Within r2SCAN meta-GGA, MnCoPtGa (space group F-43m) is found to have a 3d-projected electron count per Mn site in the occupied bands of 5.6, a band center ε_3d − EF of occupied Mn states of -2.59 eV, a 3d-projected electron count per Co site in the occupied bands of 7.9, a band center ε_3d − EF of occupied Co states of -1.88 eV, a 5d-projected electron count per Pt site in the occupied bands of 9.0 and a band center ε_5d − EF of occupied Pt states of -4.12 eV.